HSE06 hybrid DFT gives Cu on C's site in 4H-SiC (P63mc) (4H polytype, quasi-cubic (k) C site, neutral, 3 unpaired electrons) (remark: its small supercell probably lowers the symmetry; from a small supercell, whose images affect the defect strongly) a minimum principal value of the onsite force-constant tensor Φ_ii of the copper atom of 18.0 eV/Å², an on-site IFC of Cu (intermediate axis) of 18.0 eV/Å² and an on-site force constant of Cu along the stiffest direction of 18.5 eV/Å².